At the r2SCAN level, VNb2 (I4/mmm) (using the VW2 cell parameters) shows a bulk resistivity × MFP, c direction of 5.022 10⁻¹⁶ Ω m².

At the PET-OMAD-S (machine-learned potential) level, BaAgI5Br (P1) shows a wavenumber of the lowest-lying optical phonon at the Brillouin zone centre (negative if imaginary) of 21.14 cm⁻¹.